Simulation summary

With HSE, we obtain for a Ga atom (bonded to 5 O at 1.83 to 2.04 Å; 2.6 Å from the defect's centre; 1.0 Å into the amorphous InGaZnO4 from the interface) at interstitial H (charge +1; 0.5 Å into the amorphous HfO2 from the interface) in a stack of a-HfO₂-coated a-InGaZnO₄ (remark: one small model of the interface) a Ga IAO charge (ground state) of 1.04 e.
With HSE, we obtain for a Ga atom (bonded to 4 N at 1.92 to 1.97 Å; 0.8 Å into the GaN from the interface at the Ga face (0001) of GaN) in a stack of Si₃N₄ on polar-face GaN (remark: one small model of the interface) a Ga IAO charge (ground state) of 0.86 e.